First-principles data

According to r²SCAN, Hf4SnC2Se in P-6m2 has a formation enthalpy of -1.09 eV atom⁻¹.
According to rVV10, a two-dimensional crystal of BaBi2O4 in R-3m (3 ML) has an electron affinity of 2.46 eV.